α-Al₂O₃ [R3̄c], Zr substituting for Al paired with Zr substituting for Al, charge -1, spin 1/2, about Ci symmetry, nucleus: Al with 6 O at 1.85 to 2.00 Å, 2.91 Å from the atom with the most spin, mean of 2 alike by HSE (remark: the isotropic part lacks core polarization) -> isotropic ²⁷Al hyperfine coupling a 7.61 MHz, axial ²⁷Al hyperfine coupling b (A∥ = a + 2b) 0.38 MHz
wurtzite AlN [P6₃mc], Zr substituting for Al paired with O substituting for N, charge +1, spin 1/2, about Cs symmetry, nucleus: Al with 4 N at 1.86 to 1.90 Å, 3.19 Å from the atom with the most spin, mean of 2 alike by HSE (remark: the isotropic part lacks core polarization) -> isotropic ²⁷Al hyperfine coupling a 15.1 MHz, axial ²⁷Al hyperfine coupling b (A∥ = a + 2b) 1.18 MHz